Relaxed structures from a DFT study of O2 adsorbed on Ru(10-15) precovered with 1.8 (Cp) per nm²

They can include metastable forms and reference structures, such as a clean host or a free molecule. Learned potentials proposed many of the starting structures, and made any amorphous part.

A slab (C15H15O2Ru100), relaxed in rev-vdW-DF2 with the first 50 atoms held:
132
Lattice="14.2115 0 0 -6.4626 11.9131 0 0 0 25" pbc="T T F"
Ru 7.378 0.919 6
Ru 6.086 3.301 6
Ru 4.793 5.684 6
Ru 3.501 8.067 6
Ru 2.208 10.449 6
Ru 0.273 0.148 6.134
Ru -1.02 2.53 6.134
Ru -2.312 4.913 6.134
Ru -3.605 7.296 6.134
Ru -4.897 9.678 6.134
Ru 4.793 1.058 6.803
Ru 3.501 3.441 6.803
Ru 2.208 5.824 6.803
Ru 0.916 8.206 6.803
Ru -0.377 10.589 6.803
Ru 11.899 0.287 6.937
Ru 10.607 2.67 6.937
Ru 9.314 5.053 6.937
Ru 8.022 7.435 6.937
Ru 6.729 9.818 6.937
Ru 2.208 1.198 7.607
Ru 0.916 3.581 7.607
Ru -0.377 5.963 7.607
Ru -1.669 8.346 7.607
Ru -2.962 10.729 7.607
Ru 9.314 0.427 7.741
Ru 8.022 2.81 7.741
Ru 6.729 5.192 7.741
Ru 5.437 7.575 7.741
Ru 4.144 9.957 7.741
Ru -0.377 1.338 8.411
Ru -1.669 3.72 8.411
Ru -2.962 6.103 8.411
Ru -4.254 8.485 8.411
Ru -5.547 10.868 8.411
Ru 6.729 0.567 8.544
Ru 5.437 2.949 8.544
Ru 4.144 5.332 8.544
Ru 2.852 7.714 8.544
Ru 1.559 10.097 8.544
Ru 11.25 1.477 9.214
Ru 9.957 3.86 9.214
Ru 8.665 6.242 9.214
Ru 7.372 8.625 9.214
Ru 6.08 11.008 9.214
Ru 4.144 0.706 9.348
Ru 2.852 3.089 9.348
Ru 1.559 5.471 9.348
Ru 0.267 7.854 9.348
Ru -1.026 10.237 9.348
Ru 8.673 1.62 10.015
Ru 7.377 4.002 10.006
Ru 6.085 6.385 10.016
Ru 4.787 8.766 10.015
Ru 3.497 11.151 10.007
Ru 1.57 0.843 10.121
Ru 0.276 3.234 10.127
Ru -1.017 5.606 10.116
Ru -2.308 7.996 10.133
Ru -3.601 10.371 10.125
Ru 6.085 1.741 10.803
Ru 4.778 4.142 10.808
Ru 3.507 6.519 10.761
Ru 2.193 8.897 10.823
Ru 0.903 11.299 10.8
Ru 13.167 0.978 10.922
Ru 11.885 3.375 10.946
Ru 10.597 5.745 10.928
Ru 9.3 8.122 10.928
Ru 7.998 10.514 10.905
Ru 3.475 1.889 11.585
Ru 2.185 4.267 11.649
Ru 0.873 6.659 11.646
Ru -0.408 9.028 11.598
Ru 10.578 1.113 11.739
Ru 9.281 3.492 11.718
Ru 7.984 5.879 11.719
Ru 6.718 8.272 11.715
Ru 5.402 10.644 11.729
Ru -1.696 11.446 11.671
Ru 0.868 2.044 12.308
Ru -0.403 4.38 12.333
Ru -1.676 6.796 12.31
Ru -2.985 9.143 12.317
Ru 6.736 3.655 12.445
Ru 2.849 10.822 12.446
Ru -4.3 11.55 12.416
Ru 7.983 1.239 12.495
Ru 5.431 5.973 12.486
Ru 4.119 8.394 12.52
Ru 12.59 2.191 13.073
Ru 10.033 6.93 13.123
Ru 8.633 9.313 13.092
Ru 7.355 11.722 13.104
Ru 11.306 4.587 13.153
Ru 2.841 6.143 13.224
Ru 5.528 1.38 13.293
Ru 4.146 3.826 13.282
Ru 0.24 11.016 13.274
Ru 1.593 8.53 13.363
O 4.609 2.496 14.545
O 0.456 9.682 14.523
C 2.003 0.274 14.65
H 5.771 6.943 14.729
C 4.743 7.33 14.722
C 4.417 8.729 14.686
C -3.902 10.876 14.68
H 2.595 1.184 14.758
H 5.152 9.529 14.759
H -2.834 10.672 14.773
C 0.571 0.173 14.995
C -4.953 9.912 15.036
H 8.877 4.12 15.063
C 9.734 4.791 15.075
C 9.643 6.242 15.137
C -3.213 6.742 15.148
C 3.02 8.858 15.102
C -2.319 5.573 15.165
C 3.589 6.579 15.194
C 8.026 10.679 15.177
C 11.09 4.388 15.291
H -1.254 5.634 15.382
C 2.516 7.54 15.38
H 0.049 0.97 15.529
H 8.752 6.765 15.49
H -2.888 7.721 15.499
H 2.603 9.771 15.525
H 11.418 3.405 15.629
H -4.744 9.028 15.641
H 3.677 5.641 15.745
H 7.148 10.302 15.7
H 1.604 7.335 15.94

A slab (C15H15O2Ru100), relaxed in rev-vdW-DF2 with the first 50 atoms held:
132
Lattice="14.2115 0 0 -6.4626 11.9131 0 0 0 25" pbc="T T F"
Ru 7.378 0.919 6
Ru 6.086 3.301 6
Ru 4.793 5.684 6
Ru 3.501 8.067 6
Ru 2.208 10.449 6
Ru 0.273 0.148 6.134
Ru -1.02 2.53 6.134
Ru -2.312 4.913 6.134
Ru -3.605 7.296 6.134
Ru -4.897 9.678 6.134
Ru 4.793 1.058 6.803
Ru 3.501 3.441 6.803
Ru 2.208 5.824 6.803
Ru 0.916 8.206 6.803
Ru -0.377 10.589 6.803
Ru 11.899 0.287 6.937
Ru 10.607 2.67 6.937
Ru 9.314 5.053 6.937
Ru 8.022 7.435 6.937
Ru 6.729 9.818 6.937
Ru 2.208 1.198 7.607
Ru 0.916 3.581 7.607
Ru -0.377 5.963 7.607
Ru -1.669 8.346 7.607
Ru -2.962 10.729 7.607
Ru 9.314 0.427 7.741
Ru 8.022 2.81 7.741
Ru 6.729 5.192 7.741
Ru 5.437 7.575 7.741
Ru 4.144 9.957 7.741
Ru -0.377 1.338 8.411
Ru -1.669 3.72 8.411
Ru -2.962 6.103 8.411
Ru -4.254 8.485 8.411
Ru -5.547 10.868 8.411
Ru 6.729 0.567 8.544
Ru 5.437 2.949 8.544
Ru 4.144 5.332 8.544
Ru 2.852 7.714 8.544
Ru 1.559 10.097 8.544
Ru 11.25 1.477 9.214
Ru 9.957 3.86 9.214
Ru 8.665 6.242 9.214
Ru 7.372 8.625 9.214
Ru 6.08 11.008 9.214
Ru 4.144 0.706 9.348
Ru 2.852 3.089 9.348
Ru 1.559 5.471 9.348
Ru 0.267 7.854 9.348
Ru -1.026 10.237 9.348
Ru 8.664 1.614 10.02
Ru 7.373 4.007 10.017
Ru 6.087 6.385 10.023
Ru 4.795 8.769 10.006
Ru 3.499 11.149 10.014
Ru 1.571 0.853 10.142
Ru 0.272 3.225 10.132
Ru -1.023 5.619 10.116
Ru -2.299 8 10.138
Ru -3.594 10.392 10.13
Ru 6.075 1.743 10.757
Ru 4.794 4.134 10.77
Ru 3.494 6.527 10.776
Ru 2.204 8.922 10.778
Ru 0.895 11.29 10.754
Ru 13.162 0.981 10.936
Ru 11.883 3.363 10.934
Ru 9.298 8.12 10.922
Ru 8.003 10.506 10.909
Ru 10.588 5.732 10.953
Ru 2.149 4.252 11.607
Ru 0.883 6.651 11.643
Ru 10.565 1.098 11.717
Ru 3.502 1.87 11.65
Ru 9.255 3.49 11.724
Ru 8.011 5.885 11.719
Ru 6.707 8.274 11.73
Ru -0.391 9.061 11.651
Ru 5.407 10.636 11.737
Ru -1.659 11.444 11.662
Ru 0.856 2.041 12.328
Ru -0.392 4.425 12.311
Ru -1.722 6.792 12.335
Ru -2.979 9.144 12.314
Ru -4.301 11.547 12.43
Ru 7.928 1.218 12.489
Ru 6.694 3.577 12.466
Ru 5.413 6.031 12.544
Ru 4.082 8.427 12.451
Ru 2.781 10.781 12.477
Ru 12.569 2.247 13.131
Ru 10.006 6.984 13.077
Ru 8.662 9.294 13.099
Ru 7.349 11.687 13.102
Ru 4.126 3.821 13.22
Ru 11.298 4.589 13.157
Ru 2.841 6.188 13.226
Ru 1.616 8.553 13.199
Ru 5.422 1.455 13.392
Ru 0.301 10.868 13.406
C 1.9 0.223 14.703
C 5.244 6.779 14.731
C -3.852 10.905 14.7
H 2.388 1.191 14.82
C 5.891 5.508 14.752
H 5.768 7.732 14.817
H -2.769 10.83 14.805
H 6.969 5.374 14.853
H 9.562 2.696 15.015
C -4.79 9.822 15.032
C -5.974 11.871 15.032
O 5.028 1.296 15.053
C 11.764 2.239 15.139
C 10.581 3.076 15.056
C 4.905 4.479 15.116
C 3.827 6.592 15.098
O 0.012 10.583 15.068
C -1.312 3.13 15.18
C -1.833 4.505 15.203
C 8.111 10.427 15.176
C 10.945 4.442 15.283
C 3.631 5.162 15.266
H 11.732 1.197 15.461
H -0.312 2.883 15.537
H -1.23 5.375 15.454
H -0.105 0.654 15.629
H 10.274 5.232 15.62
H -4.474 8.928 15.574
H 5.167 3.574 15.668
H 3.273 7.345 15.662
H 7.265 9.944 15.663
H 2.775 4.725 15.782

A slab (C15H15O2Ru100, net moment 1.8 μB), relaxed in rev-vdW-DF2 with the first 50 atoms held:
132
Lattice="14.2115 0 0 -6.4626 11.9131 0 0 0 25" pbc="T T F"
Ru 7.378 0.919 6
Ru 6.086 3.301 6
Ru 4.793 5.684 6
Ru 3.501 8.067 6
Ru 2.208 10.449 6
Ru 0.273 0.148 6.134
Ru -1.02 2.53 6.134
Ru -2.312 4.913 6.134
Ru -3.605 7.296 6.134
Ru -4.897 9.678 6.134
Ru 4.793 1.058 6.803
Ru 3.501 3.441 6.803
Ru 2.208 5.824 6.803
Ru 0.916 8.206 6.803
Ru -0.377 10.589 6.803
Ru 11.899 0.287 6.937
Ru 10.607 2.67 6.937
Ru 9.314 5.053 6.937
Ru 8.022 7.435 6.937
Ru 6.729 9.818 6.937
Ru 2.208 1.198 7.607
Ru 0.916 3.581 7.607
Ru -0.377 5.963 7.607
Ru -1.669 8.346 7.607
Ru -2.962 10.729 7.607
Ru 9.314 0.427 7.741
Ru 8.022 2.81 7.741
Ru 6.729 5.192 7.741
Ru 5.437 7.575 7.741
Ru 4.144 9.957 7.741
Ru -0.377 1.338 8.411
Ru -1.669 3.72 8.411
Ru -2.962 6.103 8.411
Ru -4.254 8.485 8.411
Ru -5.547 10.868 8.411
Ru 6.729 0.567 8.544
Ru 5.437 2.949 8.544
Ru 4.144 5.332 8.544
Ru 2.852 7.714 8.544
Ru 1.559 10.097 8.544
Ru 11.25 1.477 9.214
Ru 9.957 3.86 9.214
Ru 8.665 6.242 9.214
Ru 7.372 8.625 9.214
Ru 6.08 11.008 9.214
Ru 4.144 0.706 9.348
Ru 2.852 3.089 9.348
Ru 1.559 5.471 9.348
Ru 0.267 7.854 9.348
Ru -1.026 10.237 9.348
Ru 8.674 1.619 10.013
Ru 7.371 4 10.018
Ru 6.085 6.383 10.009
Ru 4.792 8.771 10.001
Ru 3.504 11.152 10.006
Ru 1.561 0.851 10.114
Ru 0.28 3.234 10.127
Ru -1.017 5.624 10.125
Ru -2.312 8.006 10.13
Ru -3.6 10.379 10.134
Ru 6.079 1.756 10.786
Ru 4.787 4.144 10.784
Ru 3.495 6.526 10.794
Ru 2.206 8.907 10.794
Ru 0.913 11.287 10.793
Ru 11.877 3.355 10.924
Ru 10.589 5.728 10.907
Ru 9.288 8.137 10.931
Ru 8.011 10.516 10.931
Ru 13.177 0.97 10.954
Ru 3.448 1.875 11.614
Ru 2.18 4.27 11.636
Ru -1.7 11.413 11.64
Ru 10.583 1.114 11.737
Ru 9.287 3.5 11.726
Ru 8.002 5.882 11.729
Ru 0.896 6.659 11.652
Ru 6.698 8.256 11.716
Ru -0.393 9.035 11.653
Ru 5.406 10.646 11.716
Ru 0.867 2.043 12.331
Ru -0.393 4.377 12.31
Ru -3.012 9.195 12.33
Ru -4.266 11.572 12.314
Ru -1.713 6.775 12.404
Ru 7.998 1.22 12.459
Ru 5.384 6.042 12.459
Ru 4.101 8.388 12.471
Ru 2.806 10.778 12.471
Ru 6.713 3.641 12.555
Ru 12.582 2.219 13.078
Ru 11.275 4.55 13.118
Ru 9.904 6.914 13.085
Ru 8.678 9.399 13.129
Ru 5.441 1.391 13.249
Ru 4.133 3.799 13.245
Ru 2.881 6.221 13.225
Ru 1.628 8.595 13.232
Ru 0.32 10.934 13.223
Ru 7.42 11.741 13.156
C -1.352 6.479 14.641
C 7.218 3.115 14.746
C 6.523 4.36 14.748
C -2.282 7.561 14.713
H 8.301 3.019 14.843
H 7.01 5.33 14.849
H -0.274 6.597 14.757
H -1.99 8.612 14.778
C -2.08 5.24 14.992
H 5.605 10.052 14.996
C 6.647 10.366 15.03
C 6.273 2.046 15.119
C 5.12 4.119 15.123
C -3.595 7.049 15.088
C 7.778 9.449 15.105
C 10.751 5.603 15.205
C -5.245 10.265 15.175
C -5.683 11.669 15.198
C 4.976 2.68 15.287
C 7.097 11.699 15.29
H 1.438 0.593 15.429
H 7.677 8.415 15.436
H -1.59 4.401 15.49
H 12.941 0.62 15.624
H -4.274 9.955 15.563
H 6.589 1.173 15.694
H 4.548 4.845 15.705
H 10.015 4.982 15.714
H 9.896 7.622 15.675
H 4.141 2.216 15.81
O 7.688 6.53 17.056
O 8.258 5.521 17.511
